DFT results

* AgBF4 (space group Pnma, #62), p-type transport: HSE06+SOC (remark: The holes are so heavy that they may hop rather than move in bands, which the calculation assumes) 600 K Seebeck coefficient when doped to 1e+18 carriers per cubic centimeter 880 uV/K, 600 K Seebeck coefficient when doped to 1e+19 carriers per cubic centimeter 682 uV/K, 600 K Seebeck coefficient when doped to 1e+20 carriers per cubic centimeter 484 uV/K, 600 K Seebeck coefficient when doped to 1e+21 carriers per cubic centimeter 284 uV/K
* Bi2O6ZnZr (space group R3, #146), p-type transport: HSE06+SOC 600 K Seebeck coefficient when doped to 1e+18 carriers per cubic centimeter 833 uV/K, 600 K Seebeck coefficient when doped to 1e+19 carriers per cubic centimeter 634 uV/K, 600 K Seebeck coefficient when doped to 1e+20 carriers per cubic centimeter 436 uV/K, 600 K Seebeck coefficient when doped to 1e+21 carriers per cubic centimeter 238 uV/K
* CN2Pb (space group Pnma, #62), mobile electrons: HSE06+SOC 600 K Seebeck coefficient when doped to 1e+18 carriers per cubic centimeter -579 uV/K, 600 K Seebeck coefficient when doped to 1e+19 carriers per cubic centimeter -382 uV/K, 600 K Seebeck coefficient when doped to 1e+20 carriers per cubic centimeter -193 uV/K, 600 K Seebeck coefficient when doped to 1e+21 carriers per cubic centimeter -53 uV/K
* MgZn3W4O16 (space group P2), electrons: HSE06+SOC 600 K Seebeck coefficient when doped to 1e+18 carriers per cubic centimeter -663 uV/K, 600 K Seebeck coefficient when doped to 1e+19 carriers per cubic centimeter -465 uV/K, 600 K Seebeck coefficient when doped to 1e+20 carriers per cubic centimeter -272 uV/K, 600 K Seebeck coefficient when doped to 1e+21 carriers per cubic centimeter -109 uV/K
* Ba2Cu2HfS5 (space group C2/m, #12), mobile electrons: HSE06+SOC 600 K Seebeck coefficient when doped to 1e+18 carriers per cubic centimeter -550 uV/K, 600 K Seebeck coefficient when doped to 1e+19 carriers per cubic centimeter -354 uV/K, 600 K Seebeck coefficient when doped to 1e+20 carriers per cubic centimeter -175 uV/K, 600 K Seebeck coefficient when doped to 1e+21 carriers per cubic centimeter -47 uV/K
* orthorhombic RuTe2, p-type transport: r²SCAN+SOC (remark: The undoped crystal's own electrons and holes change the coefficient by 10 μV/K or more up to 10¹⁸ per cm³ at 600 K and up to 10¹⁹ at 900 K, and the second set's often at heavier doping and lower temperature too. Those values hang on the gap, and on giving electrons and holes the same relaxation time. r2SCAN usually makes a gap too narrow. HSE06 gives these bands a gap of 0.97 eV) 600 K Seebeck coefficient when doped to 1e+18 carriers per cubic centimeter 342 uV/K, 600 K Seebeck coefficient when doped to 1e+19 carriers per cubic centimeter 338 uV/K, 600 K Seebeck coefficient when doped to 1e+20 carriers per cubic centimeter 165 uV/K, 600 K Seebeck coefficient when doped to 1e+21 carriers per cubic centimeter 78 uV/K
* Ca5Mo2N7 (space group P-1, #2), p-type transport: HSE06+SOC 600 K Seebeck coefficient when doped to 1e+18 carriers per cubic centimeter 705 uV/K, 600 K Seebeck coefficient when doped to 1e+19 carriers per cubic centimeter 507 uV/K, 600 K Seebeck coefficient when doped to 1e+20 carriers per cubic centimeter 307 uV/K, 600 K Seebeck coefficient when doped to 1e+21 carriers per cubic centimeter 94 uV/K
* Ba(BrO3)2·H2O (space group C2/c, #15), mobile electrons: r²SCAN+SOC 600 K Seebeck coefficient when doped to 1e+18 carriers per cubic centimeter -714 uV/K, 600 K Seebeck coefficient when doped to 1e+19 carriers per cubic centimeter -516 uV/K, 600 K Seebeck coefficient when doped to 1e+20 carriers per cubic centimeter -318 uV/K, 600 K Seebeck coefficient when doped to 1e+21 carriers per cubic centimeter -128 uV/K
* Cd2P3SbSn2 (space group C2, #5), mobile electrons: r²SCAN+SOC (remark: The undoped crystal's own electrons and holes change the coefficient by 10 μV/K or more up to 10¹⁸ per cm³ at 900 K, and the second set's often at heavier doping and lower temperature too. Those values hang on the gap, and on giving electrons and holes the same relaxation time. r2SCAN usually makes a gap too narrow. HSE06 gives these bands a gap of 0.79 eV) 600 K Seebeck coefficient when doped to 1e+18 carriers per cubic centimeter -233 uV/K, 600 K Seebeck coefficient when doped to 1e+19 carriers per cubic centimeter -97 uV/K
* Ba2GeAs2 (space group P21/c), holes: HSE06+SOC 600 K Seebeck coefficient when doped to 1e+18 carriers per cubic centimeter 599 uV/K, 600 K Seebeck coefficient when doped to 1e+19 carriers per cubic centimeter 403 uV/K, 600 K Seebeck coefficient when doped to 1e+20 carriers per cubic centimeter 222 uV/K, 600 K Seebeck coefficient when doped to 1e+21 carriers per cubic centimeter 89 uV/K
* BiO3Sr (space group C2/m, #12), p-type transport: r²SCAN+SOC (remark: The undoped crystal's own electrons and holes change the coefficient by 10 μV/K or more up to 10¹⁸ per cm³ at 600 K and up to 10¹⁹ at 900 K, and the second set's often at heavier doping and lower temperature too. Those values, of which some even have their sign reversed, hang on the gap, and on giving electrons and holes the same relaxation time. r2SCAN usually makes a gap too narrow. HSE06 gives these bands a gap of 0.97 eV) 600 K Seebeck coefficient when doped to 1e+18 carriers per cubic centimeter 371 uV/K, 600 K Seebeck coefficient when doped to 1e+19 carriers per cubic centimeter 498 uV/K, 600 K Seebeck coefficient when doped to 1e+20 carriers per cubic centimeter 306 uV/K, 600 K Seebeck coefficient when doped to 1e+21 carriers per cubic centimeter 116 uV/K
* F6Rb2Th (space group P-62m, #189), mobile electrons: r²SCAN+SOC 600 K Seebeck coefficient when doped to 1e+18 carriers per cubic centimeter -725 uV/K, 600 K Seebeck coefficient when doped to 1e+19 carriers per cubic centimeter -527 uV/K, 600 K Seebeck coefficient when doped to 1e+20 carriers per cubic centimeter -331 uV/K, 600 K Seebeck coefficient when doped to 1e+21 carriers per cubic centimeter -147 uV/K